DFT results

| crystal | symmetry | case | method | remark | result |
|---|---|---|---|---|---|
| 3R-TaSe2 | - | +1.5% shear strain between [1-100] and [11-20] | rev-vdW-DF2 | - | density of electronic states g(E) within roughly 0.2 eV on either side of the Fermi level 0.816 states/eV per atom; Fermi-surface average of vF 2.585 10⁵ m/s; strain energy 0.873 meV/atom; shear stress σs 0.806 GPa |
| WNbGe2 | P-6m2 | - | HSE06 hybrid DFT | - | density of electronic states g(E) within roughly 0.2 eV on either side of the Fermi level 0.493 states/eV per atom; Fermi-surface average of vF 4.601 10⁵ m/s |
| C1 Ge1 Mo2 | R3m | - | MS-B86bl | - | density of electronic states g(E) within roughly 0.2 eV on either side of the Fermi level 0.568 states/eV per atom; Fermi-surface average of vF 4.611 10⁵ m/s |
| As2 S1 Sc3 | Immm | - | r2SCAN meta-GGA | doubtful: the average over energy may be far from the value at the Fermi level itself, and can even change the other way | density of electronic states g(E) within roughly 0.2 eV on either side of the Fermi level 0.293 states/eV per atom |
| Ca2 Ga1 O6 Pt1 | R-3 | at 8 GPa | DFT (PBEsol) | - | density of electronic states g(E) within roughly 0.2 eV on either side of the Fermi level 0.485 states/eV per atom |
| Ag2HgSbTe4 | I-42m | - | DFT-LDA | - | density of electronic states g(E) within roughly 0.2 eV on either side of the Fermi level 0.439 states/eV per atom |
| Ag1 Au1 Pd1 Zr1 | Pmmm | - | DFT-LDA | - | density of electronic states g(E) within roughly 0.2 eV on either side of the Fermi level 0.727 states/eV per atom; Fermi-surface average of vF 4.284 10⁵ m/s |
| Ba1 Pd1 Zn2 | R-3m | - | vdW-DF-cx | - | density of electronic states g(E) within roughly 0.2 eV on either side of the Fermi level 0.600 states/eV per atom; Fermi-surface average of vF 4.907 10⁵ m/s |